Simulation summary

interstitial H near the interface of amorphous HfO2 on amorphous InGaZn4O7, 5.8 Å into the amorphous HfO2 from interface 2, bonded to 1 O at charge +1, bonded to 2 Hf at charge -1 by HSE06 (remark: one site in one model; one charge is only metastable; its depth differs with its charge; this method missed its lab check) → ε(+1/0) − E$_{VBM}$, a-InGaZn$_4$O$_7$ 5.99 eV, depth of the (+1/0) defect level below the conduction band edge of amorphous InGaZn$_4$O$_7$ -3.51 eV, ε(+1/0) − E$_{VBM}$, a-HfO$_2$ 5.84 eV, depth of the (+1/0) defect level below the conduction band edge of amorphous HfO$_2$ -0.29 eV, ε(+1/-1) − E$_{VBM}$, a-InGaZn$_4$O$_7$ 4.02 eV, depth of the (+1/-1) defect level below the conduction band edge of amorphous InGaZn$_4$O$_7$ -1.55 eV
corundum-type gallia, point defect Al$_{\mathrm{i}}$, chemical potentials referenced to the elemental phases by HSE06 (remark: a lower state may be missing; not checked against measurements) → formation energy (E$_F$ = E$_g$/2) -3.39 eV, preferred defect charge q with the electron chemical potential at mid-gap 3 e, formation energy E$_f$ of the defect with charge +3 for a Fermi level at the top of the valence band -10.35 eV
reduced-density amorphous InGaZnO$_4$ (ρ = 5.53 g cm⁻³), O atom (bonded to 3 In and 1 Zn; to 3 In without the defect; 3.54 Å from the defect) at interstitial H (charge -1; as a hydroxyl; nearest metals Ga at 2.4 Å, In at 2.6 Å, In at 2.7 Å, Ga at 2.7 Å and Ga at 2.9 Å) by HSE06 on r2SCAN geometries (remark: such values missed their lab check; a learned potential made the glass; metals trap two of the electrons, and in HSE06 such forms are almost never as stable as charge +1) → ¹⁷O quadrupole coupling constant (C_Q) 3.40 MHz
hydroxylated monoclinic HfO$_2$ (-111) facet with 2.3 terminal OH and 2.3 μ-OH groups per nm², Cl atom (in Cl2Hf; bonded to Hf) of the adsorbed product of the step O-H* + O-HfCl3* → (O)2HfCl2* + HCl (earlier: HfCl4 binds at O-H and loses Cl as HCl), surface concentration Γ = 0.76 nm⁻² by r2SCAN on r2SCAN+rVV10 geometries (remark: the product may have lower forms) → ground-state q$_{Bader}$(Cl) -0.65 e, QTAIM charge of Cl in the presence of the core hole, including the hole's charge 0.10 e, ΔN$_{Bader}$ of the adsorbate (core-hole state minus ground state, overestimates charge transfer) 0.23